{"formula": "Ca2CoPdN", "sg": "P4/mmm", "xc": "DFT (r2SCAN)", "net spin moment [μB/atom]": 0.00}